Simulation summary

compound  system  method  remark  length of the new Co-H bond in the product [Å]
amorphous SiO2 with 4.1 OH per nm², carrying the product of O-H* + CoCp2 → O-Co(C5H5)* + CpH  reaction Co(C5H5)* + H2 → CoH* + CpH, 1.45 nm² cell  r2SCAN+rVV10  one patch of a glass that a learned potential made; the precursor's own reaction is doubtful; the slab has a lower form  1.54